crystal, symmetry, functional, effective mass of conduction electrons within the a–b plane [m₀], effective mass of electrons along the crystallographic c axis [m₀]
Br5 Cs8 I3, "R-3m, no. 166", r2SCAN+rVV10, 0.38, 0.37